Computed values

Q: What does rev-vdW-DF2 give for the ethanol/Nb(110) adsorption system with a clean substrate surface (coverage 0.81 per nm², reacted: split into C2H5O (on Nb) and H (on Nb), 1 O-H bond opened) (remark: the same calculation in r2SCAN+rVV10 missed its lab check; other products may be lower)?
A: The energy of reactive adsorption from the gas phase, negative for exothermic adsorption is -3.23 eV.

Task: estimate the HSE06 result for the N self-interstitial complexed with a B dopant on an Al site in AlN (charge +2, spin 1/2, about Cs symmetry, nucleus: Al with 4 N at 1.85 to 2.09 Å, 2.98 Å from the atom with the most spin, mean of 2 alike) (remark: the isotropic part lacks core polarization).
Answer: aluminum-27 A-tensor principal value closest to zero 24.4 MHz, aluminum-27 A-tensor principal value ranked second by magnitude 24.7 MHz and principal ²⁷Al hyperfine coupling of largest magnitude 37.4 MHz

Task: estimate the HSE06 on r2SCAN+rVV10 geometries result for cadmium-doped wurtzite ZnS (25% of cation sites) (stress-free, one quasi-random Zn36Cd12S48 cell) (remark: this method missed its lab check).
Answer: calculated energy gap (counting any defect levels) 3.05 eV

Task: estimate the HSE06 ΔSCF on r2SCAN geometries result for an O atom (of a hydroxyl; neighbours Zn at 2.02 Å (which has 4 O), Ga at 2.10 Å (5 O), Zn at 2.28 Å (3 O); H at 0.967 Å; 0.97 Å from the defect) at interstitial H (charge -1; as a hydroxyl; nearest metals Zn at 2.3 Å, Zn at 2.5 Å, Ga at 2.6 Å, Ga at 2.6 Å and Zn at 2.7 Å) in amorphous indium gallium zinc oxide with an atomic ratio of In:Ga:Zn = 1:3:6 (remark: a learned potential made the glass; it may ionize in a larger cell; metals trap two of the electrons, and in HSE06 such forms are almost never as stable as charge +1; without the cell's charged background, about 0.2 eV higher per unit of positive charge).
Answer: O 1s chemical shift in binding energy, referenced to the average of all O sites in the defect-free film 0.95 eV

Task: estimate the PBEsol on HSE06 geometries result for W on Hf's site next to a vacancy of O in monoclinic HfO2 (P21/c) (charge 0, spin 1, on the O site with 4 Hf at a mean 2.20 Å, about C1 symmetry, nucleus: Hf with 6 O at 2.01 to 2.27 Å, 3.32 Å from the atom with the most spin).
Answer: atomic spin population (Voronoi partitioning) -0.004 electrons

Q: What does HSE06 on r2SCAN geometries give for Sn-doped BAs (F-43m, 6.25% of B sites substituted, 2.3×10²¹ cm⁻³) (periodic array of neutral dopants, at the undoped r2SCAN lattice, no spin-orbit coupling) (remark: not checked against measurements)?
A: The relative band velocity at E_F (doped/undoped, with the dopant-array band-folding correction) is 0.99, the spectral weight of the unfolded band at the Fermi surface is 85 %, the Sn-derived fraction of the band at the Fermi level E_F is 10 % and the projected weight of the undoped band on the atom to be replaced, at the Fermi surface is 2.8 %.

Q: What does r2SCAN+rVV10 give for the reaction O-AlEt2* + H2 → O-AlHEt* + C2H6 (co-reactant's ligand exchange; following O-H* + AlEt3 → O-AlEt2* + C2H6; the grafted Al is bonded to one O and one OH of the surface) on α-cristobalite SiO2(101) with 4.9 single silanols per nm² (1.63 nm² cell)?
A: The saddle-point distance R(H···C) of the bond formed in the reaction is 1.48 angstrom, the saddle-point distance R(Al···H) of the bond formed in the reaction is 1.77 angstrom, the H-H distance at the transition state (a bond that the reaction breaks) is 1.06 Å, the TS bond length of the scissile Al-C bond is 2.10 angstrom and the transition-state ν_imag (lower bound) is 1231 cm-1.

Task: estimate the rev-vdW-DF2 result for F* on Pt(111) (remark: this method missed its lab check).
Answer: E_ad (negative = bound) -3.12 eV and formation energy ΔE_f with respect to gaseous HF and H2 0.77 eV

Task: estimate the optB88-vdW//rev-vdW-DF2 result for Ru(dmbd)(CO)3 adsorbed on Al-terminated RuAl(100) precovered with 6.2 CH3 per nm² (1.61 nm² cell, dmbd: 2,3-dimethylbutadiene) (remark: the same calculation in rev-vdW-DF2 missed its lab check on clean surfaces; it binds differently on the clean surface).
Answer: adsorption energy difference from the bare surface (positive if weaker) 0.57 eV

Q: What does HISS give for a C dopant on an O site in baddeleyite (ZrO2) (on the O site with 3 Zr neighbours at a mean 2.09 Å, net spin 0 μB at charge +4 and 1 μB at charge +3) (remark: it has rearranged away from the named sites; such barriers missed their lab check, and real ones can be far lower)?
A: The Marcus-theory energy barrier to electron capture, initial charge +4 is 0.47 eV.

Q: What does r2SCAN+rVV10 give for the band of the antisymmetric Si-C stretch of CH3 bonded to Si (mixed with the rock of CH3 bonded to Si; 2 modes per cell) at the reacting site after the step O-H* + SiMe3(NMe2) → O-SiMe3* + HNMe2 on hydroxyl-terminated bixbyite Y2O3(111) with 3.1 bridging OH groups per square nanometer (1.9 nm² cell) (remark: such values missed their lab check in r2SCAN+rVV10; the product may have lower forms)?
A: The lowest harmonic frequency in the band is 663 cm-1 and the position of the band's highest-lying mode in the harmonic approximation is 682 cm-1.

Task: estimate the PBEsol result for W at the Σ13 (431)[-111] symmetric tilt grain boundary in fcc Cu (one solute atom per 0.98 nm²) (remark: the same calculation in r2SCAN missed its lab check).
Answer: solute binding energy at the most stable site relative to a substitutional site in bulk Cu, negative if bound -0.50 eV